SiO2 on Si0.75Ge0.25(001) pseudomorphic to Si, Si dangling bond (backed by two Si and one Ge, a model of the Pb1 centre) with added OH near the interface, 1.0 angstroms inside the Si0.75Ge0.25 from interface 1 / HISS (remark: one site in one model; shallow levels aren't counted; a lower structure may be missing) / stable charge across the gap of Si0.75Ge0.25: 0.00 e
a Si dangling bond (backed by two Ge and one O) with added CH3 near the interface of HfO2/SiO2 on Si0.75Ge0.25(001) strained to Si, 0.4 Å into the Si0.75Ge0.25 from interface 4, the lower (001) face of Si0.75Ge0.25 against SiO2 / HISS (remark: one site in one model; shallow levels aren't counted; a lower structure may be missing) / stable charge across the gap of Si0.75Ge0.25: 0.00 e